A C atom (in C2H6Al; bonded to 3 H and Al; one of 2 alike) of reacted AlMe3 (split into C2H6Al (on O) and CH3 (on Si)) on a-SiO₂ (4.1 Si-CH₃/nm²) (surface concentration Γ = 0.69 nm⁻²) was studied in r2SCAN ΔSCF on r2SCAN+rVV10 geometries (remark: not checked against measurements; one small patch, and a learned potential made the glass; other products may be lower), where its C 1s core-electron binding energy shift (ΔCEBE) relative to C attached to 3 H and Al in an isolated Al(CH3)3 molecule equals -0.49 eV, its initial-state term of the carbon 1s core-level shift (CLS), taking carbon bonded to 3 H and Al in an isolated Al(CH₃)₃ molecule as zero equals 0.19 eV and its final-state (screening) part of the C 1s shift (relative to C bonded to 3 H and Al in gaseous AlMe3) equals -0.68 eV.
A C atom (in C3H10NSi; bonded to 3 H and Si; one of 3 alike) of reacted SiMe3(NHSiMe3) (split into C3H9Si (on O) and C3H10NSi (on Hf)) on pristine monoclinic HfO₂(-111) (surface concentration Γ = 0.76 nm⁻²) was studied in HSE06 ΔSCF on r2SCAN+rVV10 geometries (remark: not checked against measurements; other products may be lower), where its core-level C 1s binding-energy shift (relative to C bonded to 3 H and Si in gaseous SiMe3(NHSiMe3)) equals -0.50 eV.
Within PBEsol ΔSCF on r2SCAN+rVV10 geometries, a C atom (bonded to 2 F and C, and to O of the surface) of intact adsorbed hexafluorobutadiene on bare α-Al₂O₃ (0001) substrate (surface concentration Γ = 0.73 nm⁻²) (remark: not checked against measurements) is found to have a C 1s core-electron binding energy shift (ΔCEBE) relative to C bound to 2 F and C in an isolated C₄F₆ molecule of 0.53 eV.
A C atom (in C3H7O; bonded to H, O and 2 C) of reacted acetone (turned into C3H7O (with H from the slab, on Ru)) on H_fcc/Ru(0001) at θ_H = 1 (surface concentration Γ = 0.99 nm⁻²) was studied in RPBE ΔSCF on r2SCAN+rVV10 geometries (remark: not checked against measurements; other products may be lower), where its core-level C 1s binding-energy shift (relative to C bonded to O and 2 C in gaseous acetone, after adding the adsorbate-free surface's work function) equals -2.56 eV.